DFT results

[r2SCAN+rVV10] K3Ag3Bi2 (space group R-3m): net magnetic moment = 0.00 μB per atom
[r²SCAN] tetragonal LaFeSi (space group P4/nmm, No. 129): net magnetic moment = 0.00 μB per atom